DFT results

Ge substituting for P in LaCrP2O8 (P-3) (1 in 6) was studied in r2SCAN meta-GGA, where its energy of substitution equals 4.76 eV.

Within HSE06@PBE, the (001) surface of NaH (Fm-3m) (7.2 Å film) is found to have a theoretical band gap of 4.06 eV.

Within HSE06 hybrid DFT, NiPtZr2 (Pmn2_1) is found to have a density of states within about 0.4 eV of the Fermi energy of 0.575 states/eV per atom.

the Pt2YBaP2 (11-20) surface (P-3m1) (8.2-Å-thick slab) was studied in r2SCAN meta-GGA, where its mean distance to the closest neighbouring atom equals 2.583 Å, its film thickness (nucleus to nucleus) equals 6.715 Å and its closest atom–atom distance equals 2.325 Å.

AlGa3O4 (C2) was studied in MACE-MPA-0 (machine-learned potential), where its cell volume per atom equals 13.4 Å³ per atom.

the AlMoSb (100) surface (I4mm) (6.9-Å-thick slab) was studied in SevenNet-0 (machine-learned potential), where its γ_surf equals 0.89 J/m2.

Zn substituting for As (3-fold site) in Ca3Cu2Mn2As4 (P-3m1) (1 in 12) was studied in PBEsol+DMFT, where its largest lasting magnetic moment of any d shell in the paramagnetic regime equals 3.836 μB and its maximum instantaneous local moment of a d shell equals 3.938 μB.

Within r2SCAN+rVV10, In substituting for Sn in ordered Sn0.5Ge0.5SSe (P2_1/m) (1 of 4 replaced) is found to have an energy of substitution of 0.23 eV.

GaB7In4P8As4 (Fmm2) was studied in PET-OMat-S (machine-learned potential), where its cell volume per atom equals 17.3 Å³ per atom.

Within r2SCAN meta-GGA, MoTaSi2C4 (P3m1) is found to have a density of states within about 0.2 eV of the Fermi energy of 0.396 states/eV per atom.

Au substituting for vanadium in calcium orthovanadate (Ca3V2O8) (C2/m) (1 of 8 replaced) was studied in HSE06 hybrid DFT, where its mean distance between the dopant and its 4 nearest neighbours equals 1.917 Å and its change in average atomic volume equals -0.535 %.

AlCuPdY3Mg3 (P3) was studied in optB88-vdW, where its density of states within about 0.4 eV of the Fermi energy equals 0.733 states/eV per atom.

the GaCoRuGe (110) surface (F-43m) (10.4-Å-thick slab) was studied in r2SCAN+rVV10, where its γ_surf equals 1.47 J/m2.

A neutral native Ac interstitial in CoAc4Cl5 (C2/m) (30-atom cell, chemical potentials of the pure elements) was studied in DFT (PBEsol), where its formation energy E_f equals 1.38 eV.

the Al6Rh5Ru (001) surface (Immm) (6.3-Å-thick slab) was studied in HSE06 hybrid DFT (remark: doubtful: it includes the strain energy of another functional's geometry), where its γ_surf equals 2.29 J/m2.

Within SevenNet-l3i5 (machine-learned potential), a neutral In-on-Ga antisite (site 3 of 6) in ordered In0.25Ga0.75P0.375As0.625 (P1) (32-atom cell, chemical potentials of the pure elements) is found to have a formation energy E_f of 0.35 eV.